First-principles data

formula; method; remark; energy relative to wurtzite [meV per atom]
cubic InN; WC; doubtful: it includes the strain energy of another functional's geometry; 10.47